DFT results

r2SCAN+rVV10 gives KAl3SnP4 (P3m1, trigonal) a net spin moment of 0.0 μ_B/atom.
HSE gives YTiRuO6 (P2/c) a net spin moment of 0.0 μ_B/atom.
r2SCAN+rVV10 predicts that Be13SnTe14 (P3m1, trigonal) has a net spin moment of 0.0 μ_B/atom.
r2SCAN+D4 predicts that NbI4 (niobium(IV) iodide) (Cmc2_1, orthorhombic) has a net spin moment of 0.0 μ_B/atom.
r²SCAN gives Mn3GaO6 (Ia-3, cubic) a net spin moment of 0.0 μ_B/atom.
r²SCAN gives PdPt3S4 (P42/m) a net spin moment of 0.0 μ_B/atom.
r²SCAN predicts that TlMoF4 (P2_1/c, monoclinic) has a net spin moment of 0.0 μ_B/atom.
r²SCAN gives K4Tl4Al6Si6O24ClF (P23, cubic) a net spin moment of 0.0 μ_B/atom.
HSE predicts that RaTaNbSe4 (Pbcm, orthorhombic) has a net spin moment of 0.0 μ_B/atom.
HSE06+D3 gives CdZnIn4Sn2As8 (P-42m) a net spin moment of 0.0 μ_B/atom.
r²SCAN predicts that LaCuZn12 (Fm-3c, cubic) has a net spin moment of 0.0 μ_B/atom.
r²SCAN predicts that Li2ZnSeS (P3m1, trigonal) has a net spin moment of 0.0 μ_B/atom.
r²SCAN gives KMo3Te3 (P6_3/m, hexagonal) a net spin moment of 0.0 μ_B/atom.
r2SCAN+rVV10 predicts that Sn3Ge (P-4m2, tetragonal) has a net spin moment of 0.0 μ_B/atom.
r2SCAN+rVV10 gives NaScS2 (R-3m, rhombohedral) a net spin moment of 0.0 μ_B/atom.
r²SCAN gives Ba2La2Nd2Mg3HfTa2O18 (P-3, trigonal) (remark: 4f moments left out) a net spin moment of 0.0 μ_B/atom.
r2SCAN+U gives Cs2Cu2W3O12 (P212121) (remark: the magnetic order is undecided) a net spin moment of 0.0 μ_B/atom.
HSE gives MgBe3Se4 (P-4m2, tetragonal) a net spin moment of 0.0 μ_B/atom.
r²SCAN predicts that Pb2HfTiO6 (P2_1/c, monoclinic) has a net spin moment of 0.0 μ_B/atom.
r2SCAN+rVV10 gives Sc5Os2In4 (Pbam) a net spin moment of 0.0 μ_B/atom.
r2SCAN+rVV10 predicts that Ba3La2Ge2S4 (R-3m, rhombohedral) has a net spin moment of 0.0 μ_B/atom.
r²SCAN gives WMo3 (Fm-3m) a net spin moment of 0.0 μ_B/atom.
r²SCAN gives CaLa2CeN4 (C2/m) a net spin moment of 0.0 μ_B/atom.
r²SCAN predicts that KSi2As3 (C2/c) has a net spin moment of 0.0 μ_B/atom.